With HSE, we obtain for Li on Ga's site next to Si on Ga's site in beta-Ga2O3 (C2/m) (charge 0, spin 1/2, on the Ga site with 4 O at a mean 1.84 Å and the Ga site with 4 O at a mean 1.84 Å, about C1 symmetry, nucleus: O with 3 Ga at 1.85 to 1.99 Å, 2.53 Å from the atom with the most spin) a principal component of A(¹⁷O) with the smallest absolute value of -8.50 MHz, a ¹⁷O HFC principal value A_ii (second largest in magnitude) of -8.59 MHz, a principal component of A(¹⁷O) with the largest absolute value of -68.5 MHz and a core-polarisation term of the isotropic ¹⁷O HFCC of 16.9 MHz.